HSE gives Al₂Cr₄O₉ (space group P3̄c1) a largest site-resolved magnetic moment of 2.42 μB, a saturation magnetic polarisation Js of 0.00 T and an energy of the lowest non-ferromagnetic order relative to the ferromagnetic state of -60 meV per magnetic atom. r²SCAN predicts that Sc₄TiTaC₅ (space group Cm) (remark: the magnetic order is undecided) has a largest site-resolved magnetic moment of 0.06 μB, a saturation magnetic polarisation Js of 0.08 T and a magnitude of the spin polarization at the Fermi level of 40 %. r2SCAN+rVV10 gives NaGdGe₃₀Te₂₄Se₈ (space group R3m) (remark: the magnetic order is undecided) a largest site-resolved magnetic moment of 7.05 μB, a saturation magnetic polarisation Js of 0.05 T and an energy of the lowest non-ferromagnetic order relative to the ferromagnetic state of 0.0 meV per magnetic atom. HSE gives Ti₄V₂O₉ (space group P3̄c1) a largest site-resolved magnetic moment of 2.05 μB, a saturation magnetic polarisation Js of 0.00 T and an energy of the lowest non-ferromagnetic order relative to the ferromagnetic state of -67 meV per magnetic atom. r2SCAN+U gives Ba₂Sr₂Ni₈V₇MoO₃₂ (space group P1) a largest site-resolved magnetic moment of 1.82 μB and an energy of the lowest non-ferromagnetic order relative to the ferromagnetic state of -39 meV per magnetic atom. r2SCAN+U predicts that Mg₄HgV₃P₁₆O₄₈ (space group P1̄) (remark: the magnetic order is undecided) has a largest site-resolved magnetic moment of 2.27 μB, a saturation magnetic polarisation Js of 0.12 T and an energy of the lowest non-ferromagnetic order relative to the ferromagnetic state of 0.0 meV per magnetic atom. r2SCAN+U gives Mg3NiO4 (space group Cmmm) a largest site-resolved magnetic moment of 1.69 μB, a saturation magnetic polarisation Js of 0.00 T and an energy of the lowest non-ferromagnetic order relative to the ferromagnetic state of -3 meV per magnetic atom. r²SCAN predicts that SrLa₃Hf₂Ru₂O₁₂ (space group P1) (remark: the magnetic order is undecided) has a largest site-resolved magnetic moment of 0.50 μB, a saturation magnetic polarisation Js of 0.04 T and an energy of the lowest non-ferromagnetic order relative to the ferromagnetic state of 1 meV per magnetic atom. r2SCAN+rVV10 predicts that InV2Cl6 (space group P2/m) has a largest site-resolved magnetic moment of 2.40 μB, a saturation magnetic polarisation Js of 0.00 T and an energy of the lowest non-ferromagnetic order relative to the ferromagnetic state of -13 meV per magnetic atom. r2SCAN+rVV10 gives Hg₇Zn₈MnSe₈S₈ (space group R3m) a largest site-resolved magnetic moment of 4.18 μB, a saturation magnetic polarisation Js of 0.00 T and an energy of the lowest non-ferromagnetic order relative to the ferromagnetic state of -8 meV per magnetic atom. r2SCAN+rVV10 gives Ti6PdZn (space group P4mm) a largest site-resolved magnetic moment of 0.66 μB, a saturation magnetic polarisation Js of 0.00 T, a magnitude of the spin polarization at the Fermi level of 0.00 % and an energy of the lowest non-ferromagnetic order relative to the ferromagnetic state of -7 meV per magnetic atom. r²SCAN predicts that Fe₇Co₁₆BeSn₇P (space group I4mm) has a largest site-resolved magnetic moment of 3.18 μB, a saturation magnetic polarisation Js of 1.23 T, a magnitude of the spin polarization at the Fermi level of 100 % and an energy of the lowest non-ferromagnetic order relative to the ferromagnetic state of 67 meV per magnetic atom. HSE gives LiCa₅V₃O₉ (space group Cm) (remark: the magnetic order is undecided) a largest site-resolved magnetic moment of 2.19 μB, a saturation magnetic polarisation Js of 0.11 T and an energy of the lowest non-ferromagnetic order relative to the ferromagnetic state of -36 meV per magnetic atom. r²SCAN predicts that orthorhombic Mn₂B has a largest site-resolved magnetic moment of 2.55 μB, a saturation magnetic polarisation Js of 0.00 T, a magnitude of the spin polarization at the Fermi level of 0.00 % and an energy of the lowest non-ferromagnetic order relative to the ferromagnetic state of -316 meV per magnetic atom. r2SCANh gives MoIn₂₆SnP₂₆ (space group F4̄3m) (remark: the magnetic order is undecided) a largest site-resolved magnetic moment of 1.88 μB and a saturation magnetic polarisation Js of 0.02 T. r²SCAN predicts that CuPd₆PtS₈ (space group P4̄) has a largest site-resolved magnetic moment of 0.24 μB, a saturation magnetic polarisation Js of 0.00 T, a magnitude of the spin polarization at the Fermi level of 0.00 % and an energy of the lowest non-ferromagnetic order relative to the ferromagnetic state of -14 meV per magnetic atom. r²SCAN predicts that U₂ZrN₃ (space group P3̄m1) has a largest site-resolved magnetic moment of 1.56 μB, a saturation magnetic polarisation Js of 0.00 T, a magnitude of the spin polarization at the Fermi level of 0.00 % and an energy of the lowest non-ferromagnetic order relative to the ferromagnetic state of -29 meV per magnetic atom. r2SCAN0 gives Sr₈Ca₇AuO₁₆ (space group C2/m) a largest site-resolved magnetic moment of 0.37 μB, a saturation magnetic polarisation Js of 0.02 T and an energy of the lowest non-ferromagnetic order relative to the ferromagnetic state of -0.3 meV per magnetic atom. r²SCAN gives NaSr₃Ir₂Ta₂O₁₂ (space group R3̄) a largest site-resolved magnetic moment of 0.23 μB, a saturation magnetic polarisation Js of 0.05 T, a magnitude of the spin polarization at the Fermi level of 84 % and an energy of the lowest non-ferromagnetic order relative to the ferromagnetic state of 12.3 meV per magnetic atom. r2SCAN+U+rVV10 predicts that Pb₂Mn₃O₈ (space group C2/m) has a largest site-resolved magnetic moment of 2.63 μB, a saturation magnetic polarisation Js of 0.62 T and an energy of the lowest non-ferromagnetic order relative to the ferromagnetic state of 1 meV per magnetic atom. r²SCAN gives PrMnNi₄ (space group F4̄3m) (remark: 4f moments left out) a largest site-resolved magnetic moment of 4.23 μB, a saturation magnetic polarisation Js of 0.78 T, a magnitude of the spin polarization at the Fermi level of 71 % and an energy of the lowest non-ferromagnetic order relative to the ferromagnetic state of 34 meV per magnetic atom. r²SCAN predicts that Gd2BeSiO6 (space group R-3) has a largest site-resolved magnetic moment of 6.87 μB, a saturation magnetic polarisation Js of 0.00 T and an energy of the lowest non-ferromagnetic order relative to the ferromagnetic state of -2.4 meV per magnetic atom. r²SCAN gives Fe₆GaAl (space group Cmmm) a largest site-resolved magnetic moment of 2.59 μB, a saturation magnetic polarisation Js of 1.75 T, a magnitude of the spin polarization at the Fermi level of 49 % and an energy of the lowest non-ferromagnetic order relative to the ferromagnetic state of 44 meV per magnetic atom. r2SCAN+U predicts that RbNiVO₄ (space group R3̄) has a largest site-resolved magnetic moment of 1.69 μB, a saturation magnetic polarisation Js of 0.00 T and an energy of the lowest non-ferromagnetic order relative to the ferromagnetic state of -24 meV per magnetic atom.